formula, symmetry, functional, magnetic moment per atom [Bohr magnetons per atom]
AmO₂ (americium dioxide), #225, r2SCAN meta-GGA, 1.67
BaPdZn2Ga, P4/mmm, r2SCAN meta-GGA, 0.07
inverse Heusler Mn₂NiGa, #216, r2SCAN meta-GGA, 0.10
CeSBr₃, #12, r²SCAN+U, 0.20
SrCa3Ni8, R3m, r2SCAN meta-GGA, 0.12
NiMn₃(PO₄)₄, #6, r²SCAN+U, 0.54
TiMn3Ga2C2, P3m1, r2SCAN meta-GGA, 0.39
Sc₂HfP₂, #127, r2SCAN meta-GGA, 0.00
CoCr₂Se₃S, #8, r2SCAN meta-GGA, 0.00
Tl₃CeSb₂Se₆, #12, r²SCAN+rVV10, 0.08
CuHgMnSnSe₄, #82, r²SCAN+rVV10, 0.00
Mg3Ni5O8, R-3m, r²SCAN+U, 0.38
K₃LiAuO₄, #15, r2SCAN meta-GGA, 0.11
BaNiCrS₃, #63, r2SCAN meta-GGA, 0.33
NiPt₆Ga₂, #12, r2SCAN meta-GGA, 0.00
MgCrFe₂B₄, #47, r2SCAN meta-GGA, 0.00